Relaxed structures from a DFT study of these cases:
- the reaction Ni* + F* + H(Me2amd)(g) → Ni(Me2amd)* + HF(g) (Me2amd = N,N'-dimethylacetamidinate) at a top Ni atom (originally bonded to 5 F) on NiF2(110)
- the reaction Ni(Me2amd)* + F* → Ni vacancy + NiF(Me2amd)(g) (Me2amd = N,N'-dimethylacetamidinate) at a top Ni atom (originally bonded to 5 F) on NiF2(110)
- the reaction Ni* + 2 F* → Ni vacancy + NiF2(g) at a top Ni atom (originally bonded to 5 F) on NiF2(110)
- the reaction Ni* + 2 F* + H(Me2amd)(g) → Ni vacancy + NiF(Me2amd)(g) + HF(g) (Me2amd = N,N'-dimethylacetamidinate) at a top Ni atom (originally bonded to 5 F) on NiF2(110)
- the vacancy left by removing a top Ni atom (originally bonded to 5 F) and 2 F on NiF2(110)
- the etch reaction NiF2(s) + H(Me2amd)(g) → NiF(Me2amd)(g) + HF(g) (Me2amd = N,N'-dimethylacetamidinate) of bulk NiF2 (P42/mnm)
- a top Ni atom (originally bonded to 5 F) carrying 1 Me2amd (the surface has 1 F fewer; Me2amd = N,N'-dimethylacetamidinate) on NiF2(110)

They can include metastable forms and reference structures, such as a clean host or a free molecule. Learned potentials proposed many of the starting structures, and made any amorphous part.

A slab (C4F71H9N2Ni36), relaxed in r2SCAN+rVV10 with the first 30 atoms held:
122
Lattice="11.2599 0 0 -3.6543 10.6504 0 0 0 30" pbc="T T F"
F 0.008 0.012 6.001
F 8.783 1.787 6
F 6.296 3.562 6.001
F 3.811 5.337 6.001
F 1.325 7.111 6
F -1.161 8.887 6.001
F 2.423 0.765 7.205
Ni 10.013 0.883 7.187
F 6.344 1 7.158
F -0.063 2.54 7.206
Ni 7.528 2.658 7.186
F 3.859 2.776 7.16
F 8.711 4.315 7.204
Ni 5.042 4.434 7.188
F 1.372 4.551 7.16
F 6.225 6.09 7.204
Ni 2.556 6.208 7.188
F -1.113 6.326 7.159
F 3.739 7.865 7.205
Ni 0.071 7.983 7.187
F 7.661 8.101 7.16
F 1.253 9.64 7.204
Ni -2.415 9.759 7.188
F 5.175 9.876 7.16
Ni 4.384 0.884 7.308
Ni 1.899 2.659 7.31
Ni -0.588 4.435 7.309
Ni 8.187 6.209 7.308
Ni 5.702 7.985 7.309
Ni 3.214 9.76 7.309
F 8.751 1.743 8.554
F 6.264 3.518 8.553
F 3.777 5.296 8.56
F 1.297 7.073 8.567
F -1.187 8.842 8.562
F 7.583 10.617 8.555
F 4.432 0.942 9.239
F 1.93 2.726 9.244
F 8.238 6.263 9.245
F 5.742 8.047 9.242
F 3.258 9.817 9.243
F -0.547 4.495 9.251
Ni 0.027 0.026 10.531
Ni 5.649 0.028 10.523
F 2.027 0.192 10.454
Ni 3.161 1.799 10.51
Ni 8.795 1.804 10.53
F -0.469 1.968 10.462
Ni 6.304 3.583 10.528
F 8.301 3.745 10.461
Ni 3.819 5.359 10.542
F 5.815 5.529 10.45
Ni 6.963 7.125 10.516
F 3.332 7.308 10.479
Ni -1.142 8.9 10.548
Ni 4.483 8.901 10.523
F 0.859 9.072 10.48
F 6.79 1.631 10.597
F 4.3 3.407 10.603
Ni 0.663 3.577 10.552
F 1.818 5.18 10.615
Ni -1.808 5.34 10.553
F -0.662 6.95 10.616
Ni 1.335 7.126 10.554
F 8.115 8.723 10.609
F 5.628 10.501 10.597
F 4.379 0.881 11.803
F 1.882 2.59 11.792
F -0.626 4.385 11.836
F 8.125 6.171 11.798
F 5.693 7.974 11.813
F 3.219 9.758 11.803
F 0.098 0.113 12.514
F 8.849 1.879 12.51
F 6.364 3.679 12.511
F 3.923 5.492 12.526
F -1.05 9.024 12.533
F 1.412 7.229 12.561
F 1.549 4.615 13.54
F -1.118 6.508 13.556
Ni 4.434 0.957 13.73
Ni 1.953 2.722 13.715
Ni 8.222 6.28 13.725
Ni 5.751 8.06 13.743
Ni 3.278 9.847 13.721
F 6.4 1.084 13.8
F 3.924 2.853 13.789
Ni -0.459 4.623 13.82
F 7.71 8.188 13.796
F 5.237 9.96 13.803
Ni 10.092 0.982 13.863
Ni 7.594 2.76 13.859
Ni 5.093 4.516 13.88
Ni 2.584 6.262 13.911
Ni 0.119 7.997 13.938
F 1.301 9.707 13.898
Ni -2.346 9.829 13.881
F 2.491 0.837 13.999
F 0.019 2.628 13.952
F 8.761 4.418 13.954
F 6.265 6.18 14.009
F 3.784 7.943 13.959
F 0.021 0.025 15.067
F 8.78 1.785 15.057
F 6.303 3.569 15.066
F 3.803 5.331 15.106
F -1.152 8.88 15.107
N 1.247 6.944 15.384
H 2.18 8.815 15.58
N -0.103 5.029 15.7
H 9.794 3.487 16.058
C 0.708 5.936 16.174
C 1.965 7.949 16.196
C -0.699 4.037 16.598
H 2.916 7.572 16.58
H 0.036 3.304 16.945
H 1.355 8.313 17.024
H -1.164 4.506 17.468
C 1.096 5.886 17.629
H 2.155 6.097 17.75
H 0.894 4.911 18.057
H 0.542 6.63 18.207

A slab (C4F71H9N2Ni36), relaxed in r2SCAN+rVV10 with the first 30 atoms held:
122
Lattice="11.2599 0 0 -3.6543 10.6504 0 0 0 30" pbc="T T F"
F 0.008 0.012 6.001
F 8.783 1.787 6
F 6.296 3.562 6.001
F 3.811 5.337 6.001
F 1.325 7.111 6
F -1.161 8.887 6.001
F 2.423 0.765 7.205
Ni 10.013 0.883 7.187
F 6.344 1 7.158
F -0.063 2.54 7.206
Ni 7.528 2.658 7.186
F 3.859 2.776 7.16
F 8.711 4.315 7.204
Ni 5.042 4.434 7.188
F 1.372 4.551 7.16
F 6.225 6.09 7.204
Ni 2.556 6.208 7.188
F -1.113 6.326 7.159
F 3.739 7.865 7.205
Ni 0.071 7.983 7.187
F 7.661 8.101 7.16
F 1.253 9.64 7.204
Ni -2.415 9.759 7.188
F 5.175 9.876 7.16
Ni 4.384 0.884 7.308
Ni 1.899 2.659 7.31
Ni -0.588 4.435 7.309
Ni 8.187 6.209 7.308
Ni 5.702 7.985 7.309
Ni 3.214 9.76 7.309
F 8.754 1.761 8.541
F 3.789 5.298 8.541
F 1.298 7.076 8.549
F 7.59 10.628 8.548
F 6.277 3.531 8.571
F -1.185 8.85 8.551
F 4.42 0.93 9.248
F 1.926 2.708 9.249
F 5.725 7.998 9.248
F 3.242 9.808 9.249
F -0.589 4.464 9.258
F 8.213 6.215 9.258
Ni 0.019 0.005 10.523
Ni 5.641 0.017 10.536
F 2.017 0.195 10.475
Ni 3.153 1.793 10.526
Ni 8.796 1.773 10.493
F -0.471 1.947 10.482
Ni 3.796 5.347 10.493
F 5.798 5.496 10.533
Ni 1.317 7.121 10.522
F 3.321 7.294 10.465
Ni -1.158 8.891 10.526
Ni 4.471 8.884 10.525
F 0.847 9.076 10.479
F 5.622 10.475 10.527
F 6.782 1.62 10.592
F 4.3 3.397 10.589
Ni 0.654 3.569 10.552
Ni 6.295 3.563 10.55
F 8.282 3.715 10.561
F 1.805 5.174 10.551
Ni -1.821 5.333 10.609
F -0.675 6.946 10.571
Ni 6.965 7.099 10.552
F 8.103 8.712 10.563
F 4.396 0.904 11.829
F 1.925 2.656 11.823
F -0.579 4.382 11.847
F 8.133 6.197 11.846
F 5.67 7.971 11.818
F 3.225 9.776 11.833
F 0.055 0.048 12.505
F 8.824 1.686 12.458
F 3.788 5.417 12.468
F 1.415 7.234 12.494
F -1.085 9.026 12.495
F 6.25 3.54 12.634
F -1.029 6.444 13.487
Ni 7.66 2.604 13.718
F 8.648 4.246 13.655
Ni 4.389 0.912 13.764
Ni 1.899 2.724 13.761
F 1.439 4.61 13.781
Ni 4.956 4.556 13.761
Ni 0.09 8.031 13.838
Ni 5.751 7.995 13.756
F 7.681 8.168 13.76
Ni 3.259 9.792 13.772
Ni 10.091 0.891 13.877
F 6.369 1.078 13.932
F -0.031 2.537 13.879
F 3.924 2.842 13.934
Ni -0.621 4.526 13.891
F 6.195 6.072 13.898
Ni 8.293 6.221 13.878
Ni 2.538 6.277 13.868
Ni -2.381 9.786 13.868
F 5.217 9.903 13.878
F 2.447 0.832 13.951
F 3.775 7.901 13.952
F 1.304 9.698 13.954
F 8.762 1.774 15.021
F 3.806 5.336 15.051
F 1.312 7.145 15.072
F -1.142 8.899 15.063
F -3.629 10.637 15.094
N -0.762 4.84 15.808
N 8.589 6.181 15.802
H 0.626 3.323 16.103
H 6.742 7.098 16.081
C -1.568 5.718 16.396
C 7.737 7.102 16.539
H 8.111 8.132 16.52
C 0.342 4.274 16.566
H 1.223 4.927 16.577
H 0.066 4.032 17.595
H 7.587 6.798 17.578
C -1.223 6.229 17.776
H -1.501 7.276 17.863
H -0.156 6.15 17.962
H -1.75 5.673 18.556

A slab (C4F71H9N2Ni36), relaxed in r2SCAN+rVV10 with the first 30 atoms held:
122
Lattice="11.2599 0 0 -3.6543 10.6504 0 0 0 30" pbc="T T F"
F 0.008 0.012 6.001
F 8.783 1.787 6
F 6.296 3.562 6.001
F 3.811 5.337 6.001
F 1.325 7.111 6
F -1.161 8.887 6.001
F 2.423 0.765 7.205
Ni 10.013 0.883 7.187
F 6.344 1 7.158
F -0.063 2.54 7.206
Ni 7.528 2.658 7.186
F 3.859 2.776 7.16
F 8.711 4.315 7.204
Ni 5.042 4.434 7.188
F 1.372 4.551 7.16
F 6.225 6.09 7.204
Ni 2.556 6.208 7.188
F -1.113 6.326 7.159
F 3.739 7.865 7.205
Ni 0.071 7.983 7.187
F 7.661 8.101 7.16
F 1.253 9.64 7.204
Ni -2.415 9.759 7.188
F 5.175 9.876 7.16
Ni 4.384 0.884 7.308
Ni 1.899 2.659 7.31
Ni -0.588 4.435 7.309
Ni 8.187 6.209 7.308
Ni 5.702 7.985 7.309
Ni 3.214 9.76 7.309
F 8.752 1.744 8.554
F 6.264 3.519 8.554
F 3.777 5.296 8.561
F 1.298 7.074 8.566
F -1.188 8.844 8.562
F 7.584 10.617 8.556
F 4.43 0.938 9.24
F 1.928 2.722 9.244
F 8.236 6.26 9.245
F 5.739 8.043 9.243
F 3.256 9.813 9.244
F -0.549 4.492 9.251
Ni 0.025 0.024 10.531
Ni 5.648 0.025 10.523
F 2.025 0.191 10.457
Ni 3.159 1.797 10.509
Ni 8.793 1.802 10.53
F -0.47 1.964 10.467
Ni 6.303 3.581 10.528
F 8.297 3.744 10.465
Ni 3.817 5.358 10.542
F 5.812 5.526 10.453
Ni 6.961 7.122 10.515
F 3.332 7.306 10.484
Ni -1.143 8.898 10.548
Ni 4.482 8.9 10.524
F 0.858 9.073 10.484
F 6.787 1.628 10.592
F 4.299 3.407 10.599
Ni 0.661 3.575 10.553
F 1.818 5.177 10.611
Ni -1.809 5.338 10.554
F -0.665 6.948 10.613
Ni 1.333 7.124 10.554
F 8.112 8.722 10.604
F 5.627 10.498 10.593
F 4.38 0.883 11.803
F 1.885 2.591 11.791
F -0.626 4.385 11.836
F 8.123 6.173 11.799
F 5.696 7.975 11.814
F 3.219 9.76 11.804
F 0.095 0.104 12.513
F 8.843 1.872 12.51
F 6.36 3.673 12.511
F 3.921 5.484 12.525
F -1.057 9.018 12.533
F 1.408 7.221 12.558
F 1.549 4.611 13.543
F -1.123 6.505 13.56
Ni 4.431 0.952 13.731
Ni 1.949 2.718 13.715
Ni 8.219 6.274 13.726
Ni 5.748 8.056 13.745
Ni 3.276 9.842 13.723
F 6.396 1.08 13.807
F 3.922 2.848 13.796
Ni -0.462 4.619 13.822
F 7.708 8.184 13.803
F 5.234 9.955 13.81
Ni 10.088 0.978 13.865
F 0.016 2.623 13.948
Ni 7.592 2.755 13.861
Ni 5.091 4.511 13.879
Ni 2.582 6.258 13.91
Ni 0.118 7.99 13.94
F 1.298 9.703 13.892
Ni -2.35 9.825 13.879
F 2.487 0.832 13.993
F 8.758 4.413 13.952
F 6.262 6.175 14.005
F 3.782 7.939 13.958
F 0.022 0.022 15.067
F 8.777 1.785 15.06
F 6.302 3.568 15.067
F 3.805 5.328 15.103
F -1.153 8.882 15.104
N 1.247 6.939 15.384
H 2.152 8.823 15.589
N -0.1 5.023 15.701
H 9.786 3.494 16.074
C 0.721 5.923 16.172
C 1.963 7.945 16.197
C -0.685 4.025 16.601
H 2.926 7.579 16.562
H 0.05 3.275 16.914
H 1.36 8.288 17.04
H -1.117 4.485 17.491
C 1.138 5.851 17.618
H 2.193 6.086 17.724
H 0.968 4.861 18.026
H 0.576 6.566 18.224

A slab (C4F71H9N2Ni36, net moment 4 μB), relaxed in r2SCAN+rVV10 with the first 30 atoms held:
122
Lattice="11.2599 0 0 -3.6543 10.6504 0 0 0 30" pbc="T T F"
F 0.008 0.012 6.001
F 8.783 1.787 6
F 6.296 3.562 6.001
F 3.811 5.337 6.001
F 1.325 7.111 6
F -1.161 8.887 6.001
F 2.423 0.765 7.205
Ni 10.013 0.883 7.187
F 6.344 1 7.158
F -0.063 2.54 7.206
Ni 7.528 2.658 7.186
F 3.859 2.776 7.16
F 8.711 4.315 7.204
Ni 5.042 4.434 7.188
F 1.372 4.551 7.16
F 6.225 6.09 7.204
Ni 2.556 6.208 7.188
F -1.113 6.326 7.159
F 3.739 7.865 7.205
Ni 0.071 7.983 7.187
F 7.661 8.101 7.16
F 1.253 9.64 7.204
Ni -2.415 9.759 7.188
F 5.175 9.876 7.16
Ni 4.384 0.884 7.308
Ni 1.899 2.659 7.31
Ni -0.588 4.435 7.309
Ni 8.187 6.209 7.308
Ni 5.702 7.985 7.309
Ni 3.214 9.76 7.309
F 8.751 1.743 8.554
F 6.263 3.518 8.554
F 3.778 5.296 8.562
F 1.298 7.074 8.567
F -1.188 8.844 8.561
F 7.584 10.617 8.555
F 4.427 0.939 9.239
F 1.927 2.721 9.245
F 8.237 6.256 9.245
F 5.738 8.041 9.24
F 3.254 9.814 9.242
F -0.549 4.489 9.252
Ni 0.024 0.022 10.53
Ni 5.646 0.026 10.522
F 2.023 0.19 10.457
Ni 3.159 1.796 10.511
Ni 8.793 1.801 10.529
F -0.47 1.963 10.467
Ni 6.301 3.58 10.529
F 8.298 3.743 10.464
Ni 3.815 5.357 10.545
F 5.81 5.525 10.456
Ni 6.961 7.121 10.512
F 3.329 7.304 10.486
Ni -1.144 8.897 10.546
Ni 4.48 8.899 10.522
F 0.857 9.071 10.485
F 6.787 1.629 10.592
F 4.297 3.405 10.601
Ni 0.663 3.572 10.556
F 1.816 5.175 10.612
Ni -1.809 5.337 10.556
F -0.666 6.947 10.612
Ni 1.332 7.122 10.555
F 8.113 8.721 10.601
F 5.627 10.498 10.592
F 4.378 0.88 11.806
F 1.885 2.587 11.795
F -0.627 4.379 11.833
F 8.123 6.173 11.795
F 5.698 7.976 11.808
F 3.218 9.762 11.802
F 0.093 0.106 12.512
F 8.843 1.872 12.509
F 6.358 3.673 12.51
F 3.907 5.477 12.528
F -1.06 9.02 12.53
F 1.401 7.218 12.562
F 1.544 4.598 13.556
F -1.125 6.503 13.559
Ni 4.433 0.948 13.736
Ni 1.955 2.708 13.721
Ni 8.214 6.279 13.722
Ni 5.744 8.052 13.738
Ni 3.273 9.839 13.719
F 6.398 1.078 13.806
F 3.924 2.843 13.8
Ni -0.458 4.616 13.826
F 7.702 8.184 13.801
F 5.231 9.952 13.807
Ni 10.086 0.975 13.861
Ni 7.59 2.756 13.86
Ni 5.086 4.511 13.88
Ni 2.563 6.251 13.926
F 3.78 7.928 13.925
Ni 0.11 8 13.931
F 1.298 9.7 13.912
Ni -2.354 9.824 13.881
F 2.49 0.824 14
F 0.023 2.616 13.952
F 8.754 4.421 13.95
F 6.259 6.173 14.001
F 0.014 0.02 15.067
F 8.775 1.778 15.055
F 6.302 3.569 15.066
F 3.8 5.329 15.106
F -1.164 8.874 15.109
N 1.219 6.951 15.391
H 2.376 8.696 15.524
N -0.142 5.044 15.707
H 9.875 3.388 16.007
C 0.576 6.019 16.197
C 1.947 7.957 16.189
C -0.817 4.099 16.602
H 2.775 7.518 16.75
H 1.288 8.5 16.869
H -0.104 3.527 17.203
H -1.518 4.604 17.273
C 0.722 6.156 17.689
H 1.774 6.195 17.97
H 0.262 7.085 18.029
H 0.259 5.335 18.221

A slab (C4F71H9N2Ni36), relaxed in r2SCAN+rVV10 with the first 30 atoms held:
122
Lattice="11.2599 0 0 -3.6543 10.6504 0 0 0 30" pbc="T T F"
F 0.008 0.012 6.001
F 8.783 1.787 6
F 6.296 3.562 6.001
F 3.811 5.337 6.001
F 1.325 7.111 6
F -1.161 8.887 6.001
F 2.423 0.765 7.205
Ni 10.013 0.883 7.187
F 6.344 1 7.158
F -0.063 2.54 7.206
Ni 7.528 2.658 7.186
F 3.859 2.776 7.16
F 8.711 4.315 7.204
Ni 5.042 4.434 7.188
F 1.372 4.551 7.16
F 6.225 6.09 7.204
Ni 2.556 6.208 7.188
F -1.113 6.326 7.159
F 3.739 7.865 7.205
Ni 0.071 7.983 7.187
F 7.661 8.101 7.16
F 1.253 9.64 7.204
Ni -2.415 9.759 7.188
F 5.175 9.876 7.16
Ni 4.384 0.884 7.308
Ni 1.899 2.659 7.31
Ni -0.588 4.435 7.309
Ni 8.187 6.209 7.308
Ni 5.702 7.985 7.309
Ni 3.214 9.76 7.309
F -1.191 8.844 8.55
F 7.581 10.62 8.549
F 8.753 1.747 8.551
F 6.27 3.523 8.554
F 3.783 5.294 8.555
F 1.295 7.07 8.554
F 4.422 0.936 9.243
F 5.748 8.027 9.244
F 3.246 9.816 9.243
F 1.915 2.725 9.251
F -0.558 4.483 9.262
F 8.236 6.242 9.256
Ni 0.014 0.018 10.516
Ni 5.64 0.022 10.529
F 2.013 0.2 10.454
Ni 3.154 1.801 10.511
Ni 8.789 1.8 10.52
F -0.477 1.965 10.484
Ni 6.311 3.575 10.526
F 8.307 3.741 10.486
Ni 3.812 5.342 10.53
F 5.815 5.513 10.483
Ni 1.335 7.124 10.531
Ni 6.973 7.105 10.542
F 3.336 7.292 10.463
Ni -1.15 8.9 10.522
Ni 4.472 8.894 10.512
F 0.85 9.076 10.463
F 6.786 1.622 10.589
F 4.312 3.392 10.587
Ni 0.648 3.581 10.576
F 1.809 5.175 10.6
Ni -1.797 5.34 10.582
F -0.664 6.953 10.6
F 8.108 8.718 10.584
F 5.613 10.5 10.583
F 4.367 0.878 11.815
F 1.918 2.646 11.805
F 8.16 6.162 11.847
F 5.672 7.975 11.787
F 3.202 9.747 11.814
F -0.625 4.389 11.9
F 0.067 0.098 12.487
F 8.811 1.878 12.51
F 6.398 3.633 12.521
F 3.861 5.391 12.509
F 1.429 7.234 12.502
F -1.074 9.027 12.492
F -1.035 6.414 13.572
Ni 4.389 0.927 13.749
Ni 1.935 2.742 13.73
Ni 5.736 8.037 13.714
F 7.686 8.221 13.657
Ni 3.238 9.789 13.747
Ni 10.057 0.924 13.833
F 6.356 1.05 13.802
F -0.009 2.547 13.812
F 1.419 4.618 13.776
F 6.236 6.162 13.83
Ni 8.277 6.324 13.81
Ni 0.106 8.031 13.844
Ni -2.375 9.826 13.84
F 5.2 9.934 13.792
Ni 7.539 2.644 13.854
F 3.924 2.837 13.853
Ni 5.102 4.509 13.862
Ni 2.59 6.252 13.872
F 2.447 0.844 13.972
Ni -0.618 4.514 13.951
F 3.779 7.916 13.968
F 1.285 9.701 13.978
F 8.713 1.697 15.033
F 6.416 3.637 15.046
F -1.19 8.868 15.035
F 3.833 5.336 15.069
F 1.308 7.103 15.054
F 7.591 10.639 15.053
N -1.402 4.365 15.674
N 8.366 6.145 15.717
H 0.04 2.86 15.929
H 7.519 8.031 15.944
C 8.984 5.169 16.334
C -0.728 3.361 16.508
H 6.489 6.689 16.521
C 7.517 7.068 16.456
H 9.851 2.583 16.856
H -0.244 3.84 17.363
H 7.887 7.261 17.462
C 8.702 4.905 17.788
H 8.725 3.839 17.992
H 7.722 5.279 18.066
H -1.809 5.381 18.427

A slab (C4F71H9N2Ni36), relaxed in r2SCAN+rVV10 with the first 30 atoms held:
122
Lattice="11.2599 0 0 -3.6543 10.6504 0 0 0 30" pbc="T T F"
F 0.008 0.012 6.001
F 8.783 1.787 6
F 6.296 3.562 6.001
F 3.811 5.337 6.001
F 1.325 7.111 6
F -1.161 8.887 6.001
F 2.423 0.765 7.205
Ni 10.013 0.883 7.187
F 6.344 1 7.158
F -0.063 2.54 7.206
Ni 7.528 2.658 7.186
F 3.859 2.776 7.16
F 8.711 4.315 7.204
Ni 5.042 4.434 7.188
F 1.372 4.551 7.16
F 6.225 6.09 7.204
Ni 2.556 6.208 7.188
F -1.113 6.326 7.159
F 3.739 7.865 7.205
Ni 0.071 7.983 7.187
F 7.661 8.101 7.16
F 1.253 9.64 7.204
Ni -2.415 9.759 7.188
F 5.175 9.876 7.16
Ni 4.384 0.884 7.308
Ni 1.899 2.659 7.31
Ni -0.588 4.435 7.309
Ni 8.187 6.209 7.308
Ni 5.702 7.985 7.309
Ni 3.214 9.76 7.309
F 8.751 1.743 8.554
F 6.264 3.518 8.555
F 3.779 5.296 8.563
F 1.297 7.073 8.566
F -1.188 8.842 8.56
F 7.583 10.616 8.554
F 4.431 0.944 9.241
F 1.934 2.726 9.246
F 8.241 6.262 9.244
F 5.741 8.049 9.24
F 3.257 9.82 9.243
F -0.543 4.494 9.25
F 2.026 0.196 10.448
Ni 0.027 0.027 10.529
Ni 5.648 0.031 10.523
Ni 3.163 1.799 10.515
Ni 8.795 1.806 10.529
F -0.468 1.967 10.461
Ni 6.305 3.586 10.53
F 8.301 3.747 10.461
Ni 3.818 5.36 10.548
F 5.813 5.53 10.452
Ni 6.965 7.125 10.509
F 3.333 7.309 10.479
Ni -1.141 8.904 10.542
Ni 4.481 8.904 10.523
F 0.86 9.075 10.478
F 6.789 1.633 10.597
F 4.301 3.408 10.608
Ni 0.666 3.575 10.554
F 1.818 5.18 10.616
Ni -1.802 5.339 10.552
F -0.663 6.953 10.614
Ni 1.336 7.127 10.554
F 8.116 8.724 10.604
F 5.628 10.502 10.596
F 4.378 0.875 11.813
F 1.885 2.588 11.798
F -0.621 4.383 11.836
F 8.127 6.173 11.791
F 5.701 7.978 11.803
F 3.215 9.763 11.804
F 0.099 0.115 12.511
F 8.848 1.882 12.508
F 6.364 3.682 12.513
F 3.908 5.488 12.533
F -1.049 9.046 12.526
F 1.408 7.234 12.56
F -1.108 6.515 13.54
F 1.55 4.607 13.555
Ni 4.441 0.957 13.743
Ni 1.955 2.717 13.724
Ni 8.231 6.282 13.715
Ni 5.756 8.057 13.73
Ni 3.279 9.849 13.722
F 6.405 1.087 13.803
F 3.927 2.852 13.795
Ni -0.448 4.618 13.82
F 7.715 8.19 13.788
F 5.238 9.957 13.799
Ni 10.089 0.981 13.859
Ni 7.598 2.765 13.863
Ni 5.089 4.523 13.879
Ni 2.554 6.261 13.939
F 3.79 7.933 13.899
Ni 0.114 8.029 13.911
Ni -2.352 9.836 13.879
F 2.496 0.834 14.01
F 0.02 2.622 13.953
F 8.768 4.423 13.951
F 6.273 6.18 13.999
F 1.314 9.71 13.961
F 0.015 0.021 15.066
F 8.782 1.785 15.059
F 6.306 3.581 15.066
F 3.805 5.344 15.104
F -1.164 8.88 15.105
N 1.192 6.986 15.385
H 2.662 8.472 15.583
N -0.18 5.087 15.7
H 10.073 3.293 16.061
C 0.411 6.151 16.173
C 1.911 7.99 16.198
C -0.928 4.203 16.597
H 1.247 8.768 16.581
H 9.393 4.656 16.931
H 2.45 7.529 17.027
H -0.341 3.926 17.476
C 0.228 6.506 17.626
H 0.091 7.578 17.743
H -0.635 6.006 18.048
H 1.105 6.219 18.212

A molecule (C4FH9N2Ni, net moment 2 μB), relaxed in r2SCAN+rVV10:
17
C4FH9N2Ni
Ni -0.799 2.039 -0.605
F -2.083 3.139 -1.061
N -1.227 0.088 -0.2
C -2.234 -0.937 -0.112
C 0.044 -0.093 0.031
C 0.707 -1.369 0.43
N 0.722 1.068 -0.146
C 2.146 1.16 0.048
H -3.2 -0.498 -0.355
H -2.307 -1.362 0.895
H -2.055 -1.757 -0.816
H 1.247 -1.236 1.369
H 1.443 -1.66 -0.322
H -0.013 -2.174 0.548
H 2.439 0.934 1.08
H 2.699 0.482 -0.612
H 2.471 2.175 -0.172

A molecule (C4FH9N2Ni), relaxed in r2SCAN+rVV10:
17
C4FH9N2Ni
Ni 0.473 -1.291 1.543
F -0.2 -1.984 2.983
N -0.281 0.332 1.171
C -1.625 0.762 1.469
C 0.231 0.298 -0.065
C -0.258 1.097 -1.222
N 1.192 -0.61 -0.053
C 1.771 -1.172 -1.246
H -1.792 0.661 2.539
H -2.39 0.179 0.942
H -1.747 1.817 1.204
H -1.037 0.548 -1.758
H 0.547 1.305 -1.924
H -0.685 2.039 -0.883
H 1.146 -1.972 -1.663
H 1.907 -0.414 -2.022
H 2.747 -1.595 -1.014
